[optB88-vdW] HfTa2VC3 (R3m): electronic density of states near the Fermi level (within about 0.2 eV) = 0.637 states/eV per atom
[BLYP] tetragonal CuCo3Al2 (P4/mmm): electronic density of states near the Fermi level (within about 0.2 eV) = 0.896 states/eV per atom, spin polarization near the Fermi level = -59.26 %, maximum atom-resolved spin moment = 0.531 μ_B
[hybrid DFT (HSE06)] rhombohedral GaB4N2P3 (R3m): electronic density of states near the Fermi level (within about 0.2 eV) = 0.091 states/eV per atom
[DFT-PBEsol] tetragonal TiFe2Al (P4/mmm): electronic density of states near the Fermi level (within about 0.2 eV) = 1.146 states/eV per atom, average band velocity magnitude at EF = 1.990 10⁵ m/s, spin polarization near the Fermi level = -47.59 %, maximum atom-resolved spin moment = 0.339 μ_B
[DFT-PBEsol] cubic Ta7Ir (Im-3m): electronic density of states near the Fermi level (within about 0.2 eV) = 0.890 states/eV per atom, G_Hill = 59.09 GPa, polycrystalline Young's modulus (Hill) = 163.2 GPa, C11 = 328.5 GPa, C12 = 179.0 GPa, C44 = 50.45 GPa
[HSE12s] tetragonal CrRh2 (I4/mmm): electronic density of states near the Fermi level (within about 0.2 eV) = 0.602 states/eV per atom, average band velocity magnitude at EF = 6.521 10⁵ m/s, G_Hill = 144.5 GPa, polycrystalline Young's modulus (Hill) = 369.9 GPa, C11 = 591.9 GPa, C12 = 110.2 GPa
[HSE12s] cubic Hf4BP3 (Pm-3m), at a pressure of 6 GPa: electronic density of states near the Fermi level (within about 0.2 eV) = 0.229 states/eV per atom
[HSEsol] hcp Fe (P63/mmc), +2% uniaxial deformation along [1-100]: electronic density of states near the Fermi level (within about 0.2 eV) = 0.798 states/eV per atom, average band velocity magnitude at EF = 5.272 10⁵ m/s, strain energy = 7.241 meV atom⁻¹, uniaxial stress (tension positive) = 11.77 GPa
[DFT (LDA)] MnPtPdSn (F-43m), at 4 GPa: electronic density of states near the Fermi level (within about 0.2 eV) = 0.532 states/eV per atom, average band velocity magnitude at EF = 5.562 10⁵ m/s, spin polarization near the Fermi level = -26.69 %, maximum atom-resolved spin moment = 3.640 μ_B
[WC] cubic Hf (Pm-3n): electronic density of states near the Fermi level (within about 0.2 eV) = 2.377 states/eV per atom
[DFT-PBEsol] trigonal Fe2Al (P-3m1): electronic density of states near the Fermi level (within about 0.2 eV) = 0.591 states/eV per atom, average band velocity magnitude at EF = 4.359 10⁵ m/s, spin polarization near the Fermi level = -13.57 %, G_Hill = 82.73 GPa, polycrystalline Young's modulus (Hill) = 213.6 GPa, C11 = 327.8 GPa
[SCAN+rVV10] trigonal Nb4V2Mo3 (P-3m1): electronic density of states near the Fermi level (within about 0.2 eV) = 1.014 states/eV per atom
[mBEEF] tetragonal V2Sn (I4/mmm), (001)-plane biaxial strain: +4.5%, cell clamped out of plane: electronic density of states near the Fermi level (within about 0.2 eV) = 0.670 states/eV per atom, average band velocity magnitude at EF = 3.078 10⁵ m/s, strain energy = 70.27 meV atom⁻¹, direction-averaged in-plane stress σip (positive for tension) = 13.79 GPa
[WC] HoTlSe2 (R-3m): electronic density of states near the Fermi level (within about 0.2 eV) = 4.161 states/eV per atom, average band velocity magnitude at EF = 0.297 10⁵ m/s, spin polarization near the Fermi level = -98.04 %, maximum atom-resolved spin moment = 3.701 μ_B
[DFT-PBEsol] tetragonal CoPtNi2Si4 (I4mm), +1.2% equibiaxial strain in (001): electronic density of states near the Fermi level (within about 0.2 eV) = 0.353 states/eV per atom, strain energy = 3.023 meV atom⁻¹, direction-averaged in-plane stress σip (positive for tension) = 3.156 GPa
[vdW-DF2] tetragonal YRuPO (P4/nmm), +1% equibiaxial strain in (001): electronic density of states near the Fermi level (within about 0.2 eV) = 0.301 states/eV per atom
[DFT-PBEsol] rhombohedral RuPdGe2Si2 (R-3m): electronic density of states near the Fermi level (within about 0.2 eV) = 0.419 states/eV per atom
[AM05] MoPt3 (Pm-3m), -0.75% biaxial strain in the (001) plane: electronic density of states near the Fermi level (within about 0.2 eV) = 1.334 states/eV per atom, average band velocity magnitude at EF = 2.889 10⁵ m/s, spin polarization near the Fermi level = 3.58 %, maximum atom-resolved spin moment = 0.864 μ_B, strain energy = 1.751 meV atom⁻¹, direction-averaged in-plane stress σip (positive for tension) = -2.444 GPa
[DFT-PBEsol] tetragonal SnTe3 (P4/mmm) (remark: doubtful): electronic density of states near the Fermi level (within about 0.2 eV) = 0.519 states/eV per atom, average band velocity magnitude at EF = 9.366 10⁵ m/s
[DFT (LDA)] trigonal MoRuIrO6 (P3m1), (0001)-plane biaxial strain: -3.6%, cell clamped out of plane: electronic density of states near the Fermi level (within about 0.2 eV) = 0.431 states/eV per atom, spin polarization near the Fermi level = -38.91 %, maximum atom-resolved spin moment = 1.322 μ_B
[DFT-PBEsol] hexagonal Bi3O (P63/mcm) (remark: doubtful): electronic density of states near the Fermi level (within about 0.2 eV) = 0.302 states/eV per atom
[hybrid DFT (HSE06)] orthorhombic Co3Fe2Ni2 (Imm2), at a pressure of 15 GPa: electronic density of states near the Fermi level (within about 0.2 eV) = 0.390 states/eV per atom, spin polarization near the Fermi level = -49.59 %, maximum atom-resolved spin moment = 2.972 μ_B
[DFT-PBEsol] Hf3Ga5 (Pmmm): electronic density of states near the Fermi level (within about 0.2 eV) = 0.470 states/eV per atom
[WC] tetragonal Fe3Mn2 (I4/mmm): electronic density of states near the Fermi level (within about 0.2 eV) = 1.208 states/eV per atom, spin polarization near the Fermi level = 48.46 %, maximum atom-resolved spin moment = 2.226 μ_B